First-principles data

Compound	Space group	System	Method	Remark	Result
LiSc3Rh8Ga4	Pm-3m	-	DFT-r2SCAN	-	average volume per atom 14 Å³/atom
yttrium platinum sulfide Y₄PtS₂	No. 63	-	DFT-r2SCAN	the magnetic order is undecided	magnetic moment per atom 0.1 μB/atom
Ag8Hg3RhSn4Te8Se8	C2	(110) surface	r²SCAN+rVV10	-	E_surf 0.4 J m⁻²
delafossite copper scandium oxide	No. 166	N incorporated on the O sublattice (NO)	the study of a defect (r²SCAN, against HSE06's band edges, with one trapped carrier's self-interaction removed)	-	defect formation enthalpy at mid-gap EF under the growth conditions most favourable to the defect 3.24 eV
Fe-Pt-Au compound Fe₅Pt₄Au	No. 123	-	DFT-r2SCAN	-	bulk modulus K 204 GPa
Co-Ir-Pt compound Co₇IrPt₂₄	No. 221	-	DFT-r2SCAN	-	largest atomic magnetic moment 2.31 Bohr magnetons; μ0M 0.54 T; magnitude of the spin polarization at the Fermi level 7 %; magnetic energy difference ΔE = E_other − EFM (lowest-energy other order) 11 meV per magnetic atom
Ca₂MnMo₇NaO₃₂Sr₅	No. 81	-	r²SCAN+rVV10	-	average volume per atom 14 Å³/atom
BGe₁₉Ir₁₆	No. 1	-	DFT-r2SCAN	-	average volume per atom 16 Å³/atom
Ti-W-Ru compound Ti₇WRu₆	No. 148	(077̄2) facet	DFT-r2SCAN	-	WF 3.8 eV
barium silver antimonide Ba₂AgSb	No. 225	-	r²SCAN+rVV10	-	bulk modulus K 33 GPa
BaCs₂O₈Rb₂SrTh₂(0 0 1) slab	No. 12	-	DFT-r2SCAN	about 1.7 eV more on a face of like energy	semilocal IP 1.41 eV; electron affinity (semilocal DFT) -1.48 eV
Sc-Hf-Re-Al compound ScHfRe₃Al	No. 186	-	DFT-PBEsol	-	average volume per atom 17 Å³/atom